First-principles data

According to PW6B95-D3(BJ)//ωB97X-D3(BJ), the gas-phase protolysis Rh(cod)Cp + HBr → Rh(cod)Br + CpH (cod: 1,5-cyclooctadiene) (remark: the same calculation in ωB97M-V missed its lab check on transition metals' reaction enthalpies) has a ΔHr(T = 298 K) of 57.0 kJ mol⁻¹.